First-principles data

Task: estimate the r2SCAN+D3(BJ)-ATM result for NaBaCaAgBr6 (R3, no. 146) (remark: doubtful: it includes the strain energy of another functional's geometry).
Answer: enthalpy of mixing ΔH_mix from the R3 end members NaCa2AgBr6 and NaBa2AgBr6 6.842 meV atom⁻¹

Q: What does r²SCAN give for AgTlSnCl5F (P1, no. 1)?
A: The V/N is 27.4 Å^3/atom.

Task: estimate the vdW-DF3-opt1 result for K2NbSbO6 (Fm-3m, no. 225) (remark: doubtful).
Answer: hole conductivity effective mass (directional harmonic mean) 1.344 mₑ

Task: estimate the PET-MAD-S 1.6 (machine-learned potential) result for InBN2 (P-4m2).
Answer: polycrystalline shear modulus in the Voigt-Reuss-Hill approximation 100.6 GPa, VRH-averaged elastic modulus E 262.0 GPa, stiffness matrix element C11 386.7 GPa, stiffness matrix element C12 72.41 GPa, stiffness matrix element C13 164.7 GPa and stiffness matrix element C33 445.6 GPa

Q: What does vdW-DF-cx give for MgGaAlO4 (R3m)?
A: The V/N is 10.4 Å^3/atom.

Q: What does r²SCAN give for ScRu2Ga (Fm-3m) (on the lattice of ScCu2Ga)?
A: The DOS near EF (about ±0.2 eV) is 1.055 states/eV per atom, the mean Fermi velocity ⟨vF⟩ is 3.650 10⁵ m/s, the polarization-averaged intraband plasma energy is 5.594 eV and the mean ρ0 × λ over crystal directions is 6.536 10⁻¹⁶ Ω m².

Task: estimate the HSEsol result for IrB (P6_3/mmc, no. 194).
Answer: DOS near EF (about ±0.2 eV) 0.112 states/eV per atom

Q: What does PBEsol give for Cs2TeO4 (I4/mmm)?
A: The formation energy per atom is -1.42 eV/atom.

Task: estimate the HISS result for KBrF2 (C2/m, no. 12).
Answer: calculated electronic band gap 5.27 eV

Q: What does HSE06 give for c-BN (uniaxial strain ε = +2.4% along [001])?
A: The calculated electronic band gap is 5.52 eV.
Experiment gives unstrained BN (cubic, F-43m) a band gap of 6.4 eV.

Task: estimate the PBEsol result for Ca2RhAl3 (R-3m, no. 166) (remark: without LO-TO splitting).
Answer: highest phonon wavenumber at q = 0 (without LO–TO splitting) 357 cm-1

Task: estimate the MACE-MPA-0 (machine-learned potential) result for ordered CdS0.75Te0.125Se0.125 (Pm, no. 6).
Answer: K0 46 GPa

Q: What does HSE06 give for ZnSnSe (P3m1)?
A: The K0 is 51 GPa.

Q: What does PBEsol give for CsRbKBi (F-43m)?
A: The V/N is 43.1 Å^3/atom.

Task: estimate the HSE06 result for Ag2Zn2AlGaSe6 (P1).
Answer: lowest optical phonon frequency at Γ (imaginary shown as negative) 39.56 cm-1

Q: What does HSE06 give for La2CrMoO8 (C2) (+2% uniaxial strain along [001])?
A: The V/N is 13.7 Å^3/atom.